First-principles data

Q: What does CCSD(T)//ωB97X-D3(BJ) give for the gas-phase ligand exchange GaF3 + AlH(CH3)2 → GaHF2 + Al(CH3)2F (remark: not checked against measurements)?
A: The reaction enthalpy ΔH$_r$ (298 K) is -143.3 kJ mol⁻¹.

Task: estimate the r²SCAN+rVV10 result for a single Ru atom adsorbed on W(211) (remark: this method missed its lab check on barriers; the program warned about an electronic state; the slab's magnetism may be an artefact).
Answer: minimum activation energy for surface diffusion by hopping 0.708 eV, hopping diffusion barrier E$_{hop}$ along the next-easiest direction after the easiest 1.811 eV and activation energy for adatom exchange with a surface atom 1.962 eV

Task: estimate the LAK on r²SCAN geometries result for a Ga atom (bonded to 4 O; 3.37 Å from the defect) at an O vacancy holding one H (charge +1; as H on metal; the missing O was bonded to 3 Ga; nearest metals Ga at 1.9 Å, Ga at 2.4 Å, Ga at 2.6 Å, Ga at 3.0 Å and Zn at 3.3 Å) in a-GaZnO (Ga:Zn = 2:1) (remark: such values missed their lab check; a learned potential made the glass; includes a lasting rearrangement of the glass).
Answer: gallium-71 quadrupolar coupling C_Q 21.4 MHz

Task: estimate the PBEsol result for cubic (zinc blende) Al$_{0.75}$Sc$_{0.25}$N with 2.08% cation substitution by Mg and 2.08% anion substitution by O (stress-free, one quasi-random Al35Sc12MgN47O cell) (remark: the same calculation in HSE06 missed its lab check).
Answer: calculated energy gap (counting any defect levels) 2.77 eV

Task: estimate the a mean-field microkinetic model on optB88-vdW//rev-vdW-DF2 (worse than guessing on published processes) result for Ru growth on Ru(0001) by thermal ALD, half-cycle A: RuCl4, half-cycle B: (CH3)2NNH2 (doses: 10 Pa for 2 s then 100 Pa for 10 s, with 5 s purges) (remark: this model missed its lab check; no growth of Ru; that may be false, as this functional puts deposition too far uphill; not yet steady).
Answer: net growth per cycle of ruthenium at a deposition temperature of 200 °C 0.091 atoms/nm²

Task: estimate the rev-vdW-DF2 on r²SCAN+rVV10 geometries result for isolated Li atom on defective free-standing ML 1H-WS$_2$ (one V_S, upper S sublayer) (remark: the same calculation in r2SCAN+rVV10 missed its lab check; the path crosses beside the opening).
Answer: ΔE$_{TS}$ for atom permeation, referenced to the gas-phase atom 3.07 eV and ΔE$_{TS}$ for passing through the sheet (ref. adatom on pristine sheet) 4.36 eV

Q: What does r²SCAN+rVV10 give for Ti-alloyed polar Pca2₁ ZrO$_2$ with Ti on 18.8% of cation sites (stress-free, one quasi-random Zr26Ti6O64 cell, single domain, axis 1 the long one and 3 along the polarization as counted from fluorite) (remark: not checked against measurements)?
A: The elastic stiffness coefficient c11 (Voigt notation) is 166 GPa, the elastic stiffness coefficient c22 (Voigt notation) is 328 GPa, the elastic stiffness coefficient c33 (Voigt notation) is 320 GPa, the elastic stiffness coefficient c23 (Voigt notation) is 78 GPa, the elastic stiffness coefficient c13 (Voigt notation) is 3 GPa and the elastic stiffness coefficient c12 (Voigt notation) is 37 GPa.

Task: estimate the r2SCAN result for cubic germanium in Fd-3m (under a constant hydrostatic tension of 2 GPa, in shear on (111) along [11-2], other stresses relaxed, stress and strain counted from the hydrostatic state) (remark: not checked against measurements).
Answer: ideal shear strength (first maximum of the true stress) 6.35 GPa and shear strain (engineering) at peak stress 31.5 %

Q: What does RPBE//rev-vdW-DF2 give for the reaction SiH4* + Cl* → SiH3* + HCl* on Si/Ti-terminated Ti5Si3(0001) (remark: its magnetic state may differ from rev-vdW-DF2's; the program warned about an electronic state)?
A: The activation energy E$_a$ (reference: reactants adsorbed separately) is 2.88 eV.

Task: estimate the detailed balance with unit sticking on optB88-vdW//rev-vdW-DF2 result for SiCl$_3$CH$_3$ on MnP-type RhSi(011), Si-terminated, in the b < a < c axis setting (remark: the same calculation in rev-vdW-DF2 missed its lab check on binding energies).
Answer: common logarithm of the desorption rate coefficient k$_{des}$ in s⁻¹ at 200 °C 10.4, common logarithm of the desorption rate coefficient k$_{des}$ in s⁻¹ at 300 °C 11.3 and common logarithm of the desorption rate coefficient k$_{des}$ in s⁻¹ at 400 °C 11.9

Q: What does PBEsol give for the Ruddlesden-Popper phase Sr$_3$Ti$_2$O$_7$ with 2 La-for-Sr and 2 Sc-for-Ti substitutions per 2 formula units (lowest arrangement found, stress-free, space group P-1) (remark: not checked against measurements)?
A: The ω$_{min}$ of the optical phonons at Γ (24-atom cell, nonanalytic term excluded) is 65 cm⁻¹ and the highest optical phonon frequency at q = 0 (24-atom cell, no non-analytical correction) is 769 cm⁻¹.

Q: What does r²SCAN+rVV10 give for hydroxylated monoclinic ZrO2(-111), with 4.5 bridging OH per nm², after replacing 3.0 OH per nm² by Br (1.33 nm² cell)?
A: The HOMO level of the slab relative to vacuum is -6.88 eV and the E$_{LUMO}$ − E$_{vac}$ of the slab is -3.38 eV.

Q: What does r²SCAN+rVV10 give for one HF molecule in hydrogenated amorphous silicon (a-Si:H) containing 10% hydrogen (H$_{12}$Si$_{108}$ supercell) (at one cell's bottleneck, in a ring of 16 Si atoms, centred 1.39 Å from the nearest atom of the undisturbed glass, closest contact H to H 1.22 Å) (remark: not checked against measurements; a learned potential made the glass; for the intact gas, which may also react with the glass)?
A: The activation energy for permeation, from the gas phase to the top of the easiest path through the glass is 0.72 eV, the percolation barrier for diffusion through the glass, measured from the deepest site is 1.04 eV and the zero-point energy correction to the permeation barrier is 0.05 eV.

Task: estimate the BEEF-vdW on rescaled rev-vdW-DF2 geometries result for H in place of one Si atom in the top plane of the Si-terminated CoSi2(111) surface (H sits at the side of the vacancy, whose formation is included) (remark: the same calculation in rev-vdW-DF2 missed its lab check on pure metals; the thin clean slab is slightly more stable with its upper planes slid; metastable, as the impurity lies lower away from the site).
Answer: substitution energy (H taken from gaseous ½ H2, Si returned to solid Si) 1.37 eV and energy of the impurity at this site relative to the same kind of site 6.1 Å deep (negative means more stable here) -0.81 eV

Task: estimate the HISS result for a polar-face SiO$_2$/4H-SiC structure with one Si atom near the interface replaced by C (1.4 Å into the 4H-SiC from interface 2, the C face, (000-1), of 4H-SiC against SiO2, at a site bonded to 4 C) (remark: one site in one model; one charge is only metastable; the same calculation in HSE06 missed its lab check).
Answer: 0/-1 trap level above the valence band edge of 4H-SiC 3.95 eV

Task: estimate the r2SCAN result for Y-doped wurtzite AlN with Y on 33.3% of cation sites (stress-free, one quasi-random Al32Y16N48 cell, uniform polarization reversal through the layered hexagonal structure).
Answer: spontaneous polarisation along c, taken as half the switched charge 105.7 μC/cm²